Computed values

Q: What does PBEsol give for Sc₄BiTe₃ (space group Pmmm, orthorhombic) (in the Sc₄BiSe₃ lattice)?
A: The density of states within about 0.2 eV of the Fermi level is 0.522 states/eV per atom.

Q: What does LDA give for TiTa₄Fe₅ (space group P4/mmm, tetragonal)?
A: The density of states within about 0.2 eV of the Fermi level is 0.802 states/eV per atom, the spin polarisation near the Fermi level is 67.53 % and the largest spin moment on one atom is 1.021 μB.

Task: estimate the optB88-vdW result for La₂Zn₃In₅ (space group C2, monoclinic).
Answer: density of states within about 0.2 eV of the Fermi level 0.279 states/eV per atom

Q: What does r2SCAN+rVV10 give for In₂Ga₃As₂Bi₃ (space group Imm2, orthorhombic) ((001)-plane biaxial strain: +1.5%)?
A: The density of states within about 0.2 eV of the Fermi level is 0.069 states/eV per atom.

Task: estimate the optB88-vdW result for Ta4TiAl3 (space group Fmmm).
Answer: density of states within about 0.2 eV of the Fermi level 0.887 states/eV per atom

Task: estimate the r2SCAN+SOC result for Ni₂PtAl₃ (space group P3m1, trigonal).
Answer: density of states within about 0.2 eV of the Fermi level 0.461 states/eV per atom

Q: What does r2SCAN-L give for Cd₂PbS₃ (space group I4/mmm, tetragonal) (in the Cd₂HgS₃ lattice)?
A: The density of states within about 0.2 eV of the Fermi level is 0.071 states/eV per atom.

Task: estimate the LDA result for TaCo₃ (space group I4/mmm, tetragonal).
Answer: density of states within about 0.2 eV of the Fermi level 1.271 states/eV per atom